{"compound": "10-cation-layer α-Ga2O3(10-10) slab (corundum, R-3c) in vacuum", "system": "indices in the a, b, c = 5.0, 5.0, 13.4 Å setting, adsorbate-free", "method": "r2SCAN+rVV10", "remark": "not checked against measurements", "surface stress fxx (x along the 4.99 Å cell edge, tensile > 0) [N/m]": 0.93, "surface stress in the in-plane direction orthogonal to the 4.99 Å edge of the surface cell (positive values tensile) [N/m]": -0.84, "shear surface stress along the 4.99 Å cell edge (absolute value) [N/m]": 0.01}